DFT results

HfSi<sub>5</sub>C<sub>6</sub> (space group #156) | SevenNet-l3i5+D3(BJ) (machine-learned potential) | C<sub>44</sub> 33.81 GPa
In<sub>3</sub>AlAs<sub>4</sub> (space group #8), Cm site ordering, fraction of unlike pairs = 46% | LDA | relative energy vs. the Cm ordering with 42% heteroatomic pairs -2.977 meV/atom
Cu<sub>4</sub>GeSiSb<sub>4</sub> (space group #38) | PET-OMAD-S (machine-learned potential) (remark: doubtful: it relaxed to a cell whose proportions differ from the given one's by over 8%) | min. optical phonon freq. at Γ (imag. as negative) -42.50 cm^-1
Ge<sub>3</sub>Si<sub>3</sub>N<sub>8</sub> (space group #6) | PBE | lattice parameter a 7.867 Å | cell length b 3.014 Å | lattice parameter c 7.896 Å | theoretical density 4.230 g/cm³ | mean nearest-neighbour distance 1.771 Å | angle between the a and c axes of the conventional cell 119.7 degrees
Cu<sub>2</sub>ZnSnS<sub>3</sub>Se (space group #1), uniaxial strain ε = +1.2% along [010] | PET-MAD-S 1.6 (machine-learned potential) | E<sub>strain</sub> 0.391 meV/atom | uniaxial normal stress (compression negative) 0.533 GPa
CoTa<sub>2</sub>O<sub>6</sub> (space group #136), +1.5% strain along [100], no Poisson relaxation | RPBE | magnetization M 0.33 Bohr magnetons per atom
LuTe<sub>2</sub> (space group #129) | r2SCAN+D4 | theoretical energy band gap 0.00 eV
WV2TaCN3 (space group #156) | PET-OMAD-S (machine-learned potential) | mean atomic volume 9.5 A^3/atom
GaAl<sub>2</sub>Sb<sub>3</sub> (space group #156), +0.8% biaxial strain parallel to (10-10) | r2SCAN+D3(BJ)-ATM+SOC | mean atomic volume 29.2 A^3/atom
VCoGe (space group P63/mmc) | MACE-MPA-0 (machine-learned potential) | mean atomic volume 12.4 A^3/atom
tetragonal SrZrO<sub>3</sub> | PBE | conduction-band effective mass 0.69 m_0
Sn<sub>3</sub>GeO<sub>8</sub> (space group #148) | rigid-ion Morse (force field) | VRH shear modulus G 127.8 GPa | E<sub>VRH</sub> 326.3 GPa | C<sub>11</sub> 446.1 GPa | C<sub>12</sub> 167.5 GPa | C<sub>13</sub> 131.0 GPa | C<sub>33</sub> 444.1 GPa
InAlO<sub>3</sub> (space group #161), (10-10)-plane biaxial strain: +1%, cell clamped out of plane | GW (G0W0 from PBEsol) | theoretical smallest valence-to-conduction band gap at the same k-point 3.724 eV
Ti2RhGa (space group Pmmm) | WC | DOS within ~0.2 eV of E<sub>F</sub> 1.007 states/eV per atom | ⟨v<sub>F</sub>⟩ 2.868 10⁵ m/s
Ta<sub>2</sub>N<sub>2</sub>PCl (space group #7), -2% biaxial strain parallel to (010) | PBE | mean atomic volume 14.1 A^3/atom
YAgS2O8 (space group Amm2) | LDA | theoretical smallest valence-to-conduction band gap at the same k-point 2.786 eV